formula & symmetry & case & functional & displacement of Mg from the lattice site [Å] \\
\hline
wurtzite BeO & - & Mg$_\text{Be}$ defect, neutral & r²SCAN & 0.04 \\
cubic BAs & F-43m & Mg on B's site, charge -1 & r²SCAN & 0.00 \\
ZnInGaO4 & R3m & Mg on In's site, ordered model, charge +1 & r²SCAN & 0.23 \\